Simulation summary

At the r²SCAN+rVV10 level, a neutral N interstitial in Mg6Pd5Sn (C2/m) (24-atom cell, from the pure elements) (remark: doubtful: it includes the strain energy of another functional's geometry) shows an E_form of 0.48 eV.
At the optPBE-vdW level, a neutral O interstitial in La2Pd3AuAs4 (P-4m2, #115) (30-atom supercell, elemental reference states) (remark: doubtful: it includes the strain energy of another functional's geometry) shows an E_form of -1.96 eV.
At the DFT-PBEsol level, a neutral S vacancy in In3GaS3Se3 (R3, #146) (40-atom supercell, elemental reference states) shows an E_form of 1.91 eV.
At the DFT-r2SCAN level, a neutral O interstitial in BaCrSeO6 (C2) (27-atom cell, from the pure elements) shows an E_form of 0.88 eV.
According to BEEF-vdW, a neutral Ag vacancy (site 1 of 3) in BaAg12 (C2/m, #12) (26-atom host supercell, Ba-rich regime) (remark: doubtful: it includes the strain energy of another functional's geometry) has an E_form of 0.37 eV.
According to DFT (LDA), a neutral Zr-on-Sn antisite defect (site 1 of 2) in HfZrSn2O8 (Pm, #6) (24-atom supercell, elemental reference states) (remark: doubtful: it includes the strain energy of another functional's geometry) has an E_form of -5.88 eV.
According to SG4, a neutral Pt vacancy (11-fold site) in Pt5AlSn (P4/mmm, #123) (28-atom supercell, elemental reference states) has an E_form of 1.50 eV.
At the SevenNet-l3i5 (machine-learned potential) level, a neutral Si-on-Zn antisite defect (site 3 of 3) in Sr2Zn4GeSi3 (P-4m2, #115) (30-atom supercell, elemental reference states) shows an E_form of 0.53 eV.